According to r2SCAN, LaBiGa₂O₆ [No. 36] has a G of 61 GPa and a Young's modulus of 155 GPa.

At the r²SCAN+rVV10 level, K₄NaInS₄ [No. 23] shows a G of 10 GPa and a Young's modulus of 25 GPa.

At the r²SCAN+rVV10 level, Sc₄Mg₃CdSb₄Te₄ [No. 123] shows a G of 34 GPa and a Young's modulus of 87 GPa.

At the r²SCAN+U+rVV10 level, Co3Mn4O14 [P42/mnm] shows a G of 98 GPa and a Young's modulus of 262 GPa.

At the r2SCAN level, TiTaC₂ [No. 141] shows a G of 225 GPa and a Young's modulus of 542 GPa.

At the r2SCAN level, TiV₂ZnC₂ [No. 166] shows a G of 126 GPa and a Young's modulus of 307 GPa.

At the r²SCAN+rVV10 level, Sn₂SeS₃ [No. 166] shows a G of 29 GPa and a Young's modulus of 73 GPa.

According to r2SCAN, Zr₄Ge₃Si₅ [No. 38] has a G of 93 GPa and a Young's modulus of 223 GPa.

At the r2SCAN level, Ni3As5 [Cmc21] shows a G of 64 GPa and a Young's modulus of 165 GPa.

At the r²SCAN+rVV10 level, MoCuCd₆As₁₆ [No. 23] shows a G of 18 GPa and a Young's modulus of 49 GPa.

According to r²SCAN+rVV10, SiHSeF [No. 6] has a G of 10 GPa and a Young's modulus of 25 GPa.

According to PBEsol, Zr7RhCdIn [P4/mmm] has a G of 48 GPa and a Young's modulus of 125 GPa.

According to r²SCAN+rVV10, Hg₄CdS₅ [No. 156] has a G of 14 GPa and a Young's modulus of 38 GPa.

At the PBEsol level, Mg2Tc3Ge [P63/mmc] shows a G of 56 GPa and a Young's modulus of 150 GPa.

According to r2SCAN, MgMn₄N₅ [No. 87] has a G of 146 GPa and a Young's modulus of 358 GPa.

At the r²SCAN+D4 level, GaSiSe [P63mc] shows a G of 24 GPa and a Young's modulus of 59 GPa.

According to r2SCAN, K₂CN₂ [No. 12] has a G of 14 GPa and a Young's modulus of 37 GPa.

According to r²SCAN+rVV10, Na₁₆Li₄H₂(CH₃)(CN₂)₈(NH₂) [No. 1] has a G of 18 GPa and a Young's modulus of 46 GPa.

At the r²SCAN+rVV10 level, Cu₅Mg₉BeAl₅Te₂₀ [No. 82] shows a G of 19 GPa and a Young's modulus of 51 GPa.

At the r2SCAN level, Rb₂Zn₃Mo₆O₁₆ [No. 164] shows a G of 52 GPa and a Young's modulus of 136 GPa.

According to r2SCAN, CsSi₂₁As₃ [No. 6] has a G of 24 GPa and a Young's modulus of 61 GPa.

At the r2SCAN level, Ce₄PtO₉ [No. 69] shows a G of 70 GPa and a Young's modulus of 187 GPa.

At the r2SCAN level, Sb₄Si₃O₁₂ [No. 220] shows a G of 46 GPa and a Young's modulus of 98 GPa.

At the r2SCAN level, Li₄CaO [No. 156] shows a G of 11 GPa and a Young's modulus of 29 GPa.